a-TiO2, reaction Ti-O + HCl → Ti-Cl + H-O of one molecule with one Ti-O bond, before the molecule arrives at one representative 2.03 Å Ti–O bond, attacked Ti coordinated by 6 O, leaving O by 3 Ti at 107° and 118° to that bond by r²SCAN+rVV10 (remark: a learned potential made the glass) → QTAIM charge of the attacked Ti center 2.35 e, Bader effective charge of the departing O atom -1.19 e